crystal  system  method  remark  ¹⁷O quadrupole coupling constant (C_Q) [MHz]
low-density non-crystalline InGaZnO4 (mass density 5.53 g/cm³)  O atom (bonded to 3 In and 1 Zn; 2.66 Å from the defect) at an O vacancy holding one H (charge -1; as H on metal; the missing O was bonded to 3 In and 1 Zn; nearest metals In at 1.7 Å, Zn at 2.0 Å, In at 2.5 Å, In at 2.7 Å and In at 2.8 Å)  LAK on r²SCAN geometries  such values missed their lab check; a learned potential made the glass; it may ionize in a larger cell; metals trap two of the electrons, and in HSE06 such forms are almost never as stable as charge +1; the sign means little, as η is near 1  2.27